According to PBEsol on HSE06 geometries, the F–Nb complex (F_O–Nb_Hf) in monoclinic HfO2 in P21/c (charge +1, spin 1/2, on the O site with 3 Hf at a mean 2.08 Å, about C1 symmetry, nucleus: Hf with 7 O at 2.04 to 2.25 Å, 3.56 Å from the atom with the most spin) (remark: hardly checked against measurements for such a metal; the isotropic part lacks core polarization) has an isotropic ¹⁷⁷Hf hyperfine coupling a of 8.59 MHz and an axial ¹⁷⁷Hf hyperfine coupling b (A∥ = a + 2b) of 0.41 MHz.